Calculated properties

Q: What does optB88-vdW give for NiMgP in P-6m2?
A: The density of states within about 0.2 eV of the Fermi energy is 0.406 states/eV per atom and the average vF is 6.843 10⁵ m/s.

Task: estimate the r2SCAN+SOC result for Au3PtCa2 in R-3m (using the Ca2PtNi3 cell parameters).
Answer: density of states within about 0.2 eV of the Fermi energy 0.441 states/eV per atom

Task: estimate the HSE12s+SOC result for Sn2CuNiCo in P3m1 (remark: doubtful: the cell isn't fully relaxed).
Answer: density of states within about 0.2 eV of the Fermi energy 0.299 states/eV per atom

Q: What does rSCAN give for Hf2S in P63/mmc (+2.4% biaxial strain in the (10-10) plane, other dimensions held) (remark: doubtful)?
A: The density of states within about 0.2 eV of the Fermi energy is 0.483 states/eV per atom.

Task: estimate the rVV10+SOC result for TiV2S4Se2 in P-3m1.
Answer: density of states within about 0.2 eV of the Fermi energy 0.420 states/eV per atom, highest spin moment of any atom 0.934 μ_B and maximum absolute local orbital moment 0.009 μ_B

Q: What does HSEsol+SOC give for Li2AuZr in Pmm2?
A: The density of states within about 0.2 eV of the Fermi energy is 0.421 states/eV per atom and the average vF is 4.770 10⁵ m/s.

Q: What does HSEsol give for PtPdW in Cmcm (+2.4% isotropic strain within the (100) plane)?
A: The density of states within about 0.2 eV of the Fermi energy is 0.483 states/eV per atom, the energy relative to the unstrained structure is 32.04 meV per atom and the mean in-plane stress σ∥ (positive = tensile) is 14.16 GPa.

Task: estimate the LDA result for W4C2SiGe in P-6m2 (using the Ta4C2SiGe cell parameters).
Answer: density of states within about 0.2 eV of the Fermi energy 0.522 states/eV per atom

Task: estimate the MS2 result for AgWZr in P4/nmm (remark: doubtful: it relaxed to a cell whose proportions differ from the given one's by over 8%).
Answer: density of states within about 0.2 eV of the Fermi energy 0.661 states/eV per atom

Q: What does LDA give for NaNS3 in R-3c?
A: The density of states within about 0.2 eV of the Fermi energy is 0.107 states/eV per atom.

Task: estimate the HSE06 result for TiScB4 in Immm.
Answer: density of states within about 0.2 eV of the Fermi energy 0.170 states/eV per atom

Q: What does HSE06+D3(BJ) give for NbBSe in R-3m?
A: The density of states within about 0.2 eV of the Fermi energy is 0.171 states/eV per atom, the Hill shear modulus is 79.63 GPa, the Hill Young's modulus EH is 189.7 GPa, the elastic modulus C11 is 327.9 GPa, the elastic modulus C12 is 59.83 GPa and the elastic modulus C13 is 25.62 GPa.